DFT results

At the RPBE on rescaled rev-vdW-DF2 geometries level, inward diffusion of F at the Si-terminated tetragonal MoSi2(112) surface (the most weakly bound atom of an adsorbed layer of 9.7 F atoms/nm² (8 per cell), with the others left on the surface, from its most stable site on the surface to that up to 2.15 Å deep) (remark: not checked against measurements; a whole plane shifted sideways, so it may depend on the slab's size; a lower route may have been missed) shows an overall activation barrier Ea (not ZPE-corrected) of 6.10 eV.